{"compound": "Mo3CoP4", "space_group": "Pmn21", "method": "r²SCAN+rVV10", "formation energy per atom [eV atom⁻¹]": -0.67}
{"compound": "Mg₃SnO", "space_group": "Pm3̄m", "method": "r²SCAN+rVV10", "formation energy per atom [eV atom⁻¹]": -1.17}